InGaZnO4 (amorphous, quench rate = 3 K/ps), O atom (bonded to 1 In, 1 Ga and 2 Zn; 3.04 Å from the defect) at an O vacancy (charge +2; the missing O was bonded to 2 In, 1 Ga and 1 Zn; nearest metals In at 2.4 Å, In at 2.5 Å, Zn at 2.5 Å, Ga at 2.9 Å and Ga at 3.4 Å)
functional: HSE06 on r²SCAN geometries
remark: such values missed their lab check; a learned potential made the glass
nuclear quadrupole coupling constant C_Q of ¹⁷O: 4.26 MHz